First-principles data

ordered Cd0.4Zn0.6S0.4Te0.6 in R3m, ε_biax = +1.6% in the (0001) plane by PET-OMat-S+D3(BJ) (machine-learned potential) (remark: without LO-TO splitting) => ω_max(Γ) 307 cm^-1
CuPt3Al8 in Pm-3m by DFT-PBEsol (remark: doubtful; without LO-TO splitting) => ω_max(Γ) 331 cm^-1